Calculated properties

crystal, space group, functional, formation enthalpy [eV atom⁻¹]
La3Y2LuSb3As3, #8, MACE-MPA-0 (machine-learned potential), -1.35